Simulation summary

According to r2SCAN meta-GGA, intermetallic Sc5Ru6Sn (space group P-3m1) has a ρ_calc of 8.08 g/cm3, a ΔE vs. competing phases of 2 meV atom⁻¹, a cohesive energy of 5.64 eV atom⁻¹ and a D(EF) of 0.61 per eV per atom.
According to r2SCAN+U, BaNi2As2O8 (space group R-3) has a ρ_calc of 5.26 g/cm3 and a ΔE vs. competing phases of -30 meV atom⁻¹.